First-principles data

Cd(pyrazine)(triazine)NbOF5 by r²SCAN-D4 → binding of CO2 47.8 kJ/mol, binding of C2H2 48.4 kJ/mol, binding of Xe 30.7 kJ/mol
TiF6-pillared Zn(pyrazine)2 framework at a strain of +2% by r²SCAN-D4 → binding of CO2 52.7 kJ/mol, binding of C2H2 54.0 kJ/mol, binding of Xe 31.8 kJ/mol
Ca(pyz)2(GeF6) by r²SCAN-D4 → binding of CO2 32.4 kJ/mol, binding of C2H2 42.4 kJ/mol
SiF6-pillared Mg(pyrazine)2 framework at a strain of +1.25% by r²SCAN-D4 → binding of CO2 44.0 kJ/mol, binding of C2H2 48.4 kJ/mol
Ni(pyz)2(SiF6) by r²SCAN-D4 → binding of CO2 55.7 kJ/mol, binding of C2H2 54.6 kJ/mol, binding of Xe 29.2 kJ/mol
SiF6-pillared copper framework with 1:1 aminopyrazine and pyrazine linkers by r²SCAN-D4 → binding of CO2 55.8 kJ/mol, binding of C2H2 51.9 kJ/mol, binding of Xe 29.4 kJ/mol
Mg(pyrazine)2SiF6 at +1% strain by r²SCAN-D4 → binding of CO2 44.4 kJ/mol, binding of C2H2 48.7 kJ/mol